Calculated properties

Calculations on trigonal HfZrSnO6 [P3m1, trigonal] with SevenNet-0 (machine-learned potential) yield a C44 of 141.0 GPa, a Hill-averaged Poisson ratio of 0.321, a polycrystalline P-wave velocity of 6.409 km s⁻¹, a transverse elastic wave velocity in the polycrystal of 3.289 km s⁻¹ and a Debye temperature from elastic constants of 488.5 K.